- orthorhombic LiMnO2 (Fddd): PBEsol total magnetic moment per atom 0.0 μ_B/atom